According to rev-vdW-DF2, the reaction Hf(MeCp)2N* → Hf(MeCp)2* + N* on Hf/N-terminated HfN(100) (remark: the barrier may be far too high, as the path may not begin at the reactant's lowest pose) has a TS Hf···N distance (bond cleavage) of 3.15 angstrom, an imaginary frequency of the transition state (magnitude, rigid slab) of 33 1/cm, a net Bader charge of the adsorbate at the transition state of -1.24 e and a zero-point energy correction to the forward activation energy of 0.07 eV.